Y2Pd4AlSn (P-3m1), 119Sn Mössbauer effect by r²SCAN => isomer shift against CaSnO3 or SnO2 (Sn) 1.61 mm/s, quadrupole splitting (Sn) -1.16 mm/s, field gradient Vzz (Sn) 14.0 ×10²¹ V/m², field gradient's asymmetry (Sn) 0.00
SrNiF5 (P212121) by r2SCAN+U => field gradient Vzz (Sr) 2.76 ×10²¹ V/m², field gradient's asymmetry (Sr) 0.82, quadrupole coupling size (Sr) 20.3 MHz, highest NQR line (Sr) 3.20 MHz, field gradient Vzz (Ni) -10.5 ×10²¹ V/m², field gradient's asymmetry (Ni) 0.24
MgHf2Zr3 (P4/mmm) by r²SCAN => computed band gap 0.00 eV
RaTc2O8 (C2/m) by r2SCAN with spin–orbit coupling => valence spin splitting 0.00 meV, valence spin splitting coefficient α 0.00 eV Å, conduction spin splitting 0.00 meV, conduction spin splitting coefficient α 0.00 eV Å
Ra2SbCl (R-3m) by r2SCAN+rVV10 => volume 42.2 Å³/atom
SrRh4Sn6 (I-42m) by r²SCAN => states at the Fermi level 0.27 per eV per atom
ErCr2Si2 (I4/mmm) by r²SCAN => resistivity times mean free path along worst axis 26.0 ×10⁻¹⁶ Ω m²
La2CoIr3Si4 (P-4m2) by r²SCAN => states at the Fermi level per eV per atom of its element (La 5d) 0.48, states at the Fermi level per eV per atom of its element (La 4f) 0.075, states at the Fermi level per eV per atom of its element (Co 3d) 0.56, states at the Fermi level per eV per atom of its element (Ir 5d) 0.26, states at the Fermi level per eV per atom of its element (Si 3p) 0.18